First-principles data

1. orthorhombic PtGe in Pnma, [001](010) slip, slip between adjacent atomic layers 1.86 Å apart, cell setting with b < a < c: RPBE on r2SCAN geometries (remark: not checked against measurements) γ$_{usf}$ with in-plane atomic positions held fixed and relaxation along the plane normal 1203 mJ/m²
2. hexagonal CdS in P6$_3$mc, shear displacement of 1/3[$\bar{1}$2$\bar{1}$0] across the (10$\bar{1}$0) slip plane, short-spacing cut, adjacent atomic layers separated by 1.20 Å: r²SCAN (remark: not checked against measurements) γ$_{usf}$ with in-plane atomic positions held fixed and relaxation along the plane normal 983 mJ/m², u$_{max}$/u$_{slip}$ on the γ-line, with relaxation only perpendicular to the slip plane 0.5, maximum restoring stress, relaxation along the plane normal only 11.52 GPa
3. cubic GaSb in F$\bar{4}$3m, shear displacement of 1/2[1$\bar{1}$0] across the (111) slip plane, shuffle plane, p-type with a carrier density of 10×10²⁰ cm⁻³: LDA on r2SCAN geometries (remark: not checked against measurements) unstable stacking fault energy γ$_{usf}$ with in-plane relaxation also allowed 829 mJ/m²
4. cubic BAs in F$\bar{4}$3m, shear displacement of 1/6[11$\bar{2}$] across the (111) slip plane, slip between the narrowly spaced planes (glide set), 3% out-of-plane compression, p–V-type work against that constant normal stress counted: r²SCAN (remark: not checked against measurements) γ$_{usf}$ with in-plane atomic positions held fixed and relaxation along the plane normal 2696 mJ/m², u$_{max}$/u$_{slip}$ on the γ-line, with relaxation only perpendicular to the slip plane 0.5, maximum restoring stress, relaxation along the plane normal only 46.29 GPa, generalized stacking fault energy (GSFE) at the end of the slip path, relaxed only normal to the fault plane 120 mJ/m²
5. cubic Cu in Fm$\bar{3}$m, shear displacement of 1/6[11$\bar{2}$] across the (111) slip plane, 3% compressive strain normal to the plane, including the work done against the constant normal stress: PBEsol on r2SCAN geometries (remark: not checked against measurements) γ$_{usf}$ with in-plane atomic positions held fixed and relaxation along the plane normal 248 mJ/m², generalized stacking fault energy (GSFE) at the end of the slip path, relaxed only normal to the fault plane 58.6 mJ/m²
6. orthorhombic NiSi in Pnma, [010](001) slip, slip between adjacent atomic layers 0.93 Å apart, cell setting with b < a < c: PBEsol on r2SCAN geometries (remark: not checked against measurements) γ$_{usf}$ with in-plane atomic positions held fixed and relaxation along the plane normal 1967 mJ/m²
7. cubic BeSe in F$\bar{4}$3m, shear displacement of 1/2[1$\bar{1}$0] across the (111) slip plane, cut through the narrowly spaced double layer, i.e. the glide set: r²SCAN (remark: not checked against measurements) γ$_{usf}$ with in-plane atomic positions held fixed and relaxation along the plane normal 3325 mJ/m², u$_{max}$/u$_{slip}$ on the γ-line, with relaxation only perpendicular to the slip plane 0.5, maximum restoring stress, relaxation along the plane normal only 31.65 GPa
8. CoAl in Pm-3m, slip by 1/2[1-11] on (110): PBEsol on r2SCAN geometries (remark: not checked against measurements) γ$_{usf}$ with in-plane atomic positions held fixed and relaxation along the plane normal 1424 mJ/m², generalized stacking fault energy (GSFE) at the end of the slip path, relaxed only normal to the fault plane 1337 mJ/m²
9. cubic ZnS in F$\bar{4}$3m, shear displacement of 1/2[1$\bar{1}$0] across the (111) slip plane, shuffle-type slip plane: LDA on r2SCAN geometries (remark: not checked against measurements) unstable stacking fault energy γ$_{usf}$ with in-plane relaxation also allowed 867 mJ/m²
10. SiC in F-43m, slip by 1/2[1-10] on (111), in the shuffle set, under 3% compressive strain along the plane's normal, counting the work against that constant stress: LDA on r2SCAN geometries (remark: not checked against measurements) γ$_{usf}$ with in-plane atomic positions held fixed and relaxation along the plane normal 3958 mJ/m²
11. hexagonal Cd in P6$_3$/mmc, shear displacement of 1/3[$\bar{1}$$\bar{1}$23] across the (11$\bar{2}$2) slip plane: RPBE on r2SCAN geometries (remark: not checked against measurements) unstable stacking fault energy γ$_{usf}$ with in-plane relaxation also allowed 186 mJ/m²
12. cubic BN in F$\bar{4}$3m, shear displacement of 1/6[11$\bar{2}$] across the (111) slip plane, glide set, n = 2×10²⁰ cm⁻³: PBEsol on r2SCAN geometries (remark: not checked against measurements) γ$_{usf}$ with in-plane atomic positions held fixed and relaxation along the plane normal 3567 mJ/m², generalized stacking fault energy (GSFE) at the end of the slip path, relaxed only normal to the fault plane 188 mJ/m²
13. cubic PtAl$_2$ in Fm$\bar{3}$m, shear displacement of 1/2[1$\bar{1}$0] across the (110) slip plane, interplanar spacing 2.09 Å at the slip plane: PBEsol on r2SCAN geometries (remark: not checked against measurements) γ$_{usf}$ with in-plane atomic positions held fixed and relaxation along the plane normal 1380 mJ/m²
14. cubic BP in F$\bar{4}$3m, shear displacement of 1/2[1$\bar{1}$0] across the (111) slip plane, cut through the narrowly spaced double layer, i.e. the glide set: HSE06 on r2SCAN geometries (remark: not checked against measurements) γ$_{usf}$ with in-plane atomic positions held fixed and relaxation along the plane normal 7801 mJ/m²
15. cubic ZnTe in F$\bar{4}$3m, shear displacement of 1/2[1$\bar{1}$0] across the (111) slip plane, shuffle plane, p-type with a carrier density of 10×10²⁰ cm⁻³: HSE06 on r2SCAN geometries (remark: not checked against measurements) γ$_{usf}$ with in-plane atomic positions held fixed and relaxation along the plane normal 694 mJ/m²
16. orthorhombic NiGe in Pnma, [001](010) slip, slip between adjacent atomic layers 1.72 Å apart, cell setting with b < a < c: PBEsol on r2SCAN geometries (remark: not checked against measurements) γ$_{usf}$ with in-plane atomic positions held fixed and relaxation along the plane normal 1729 mJ/m²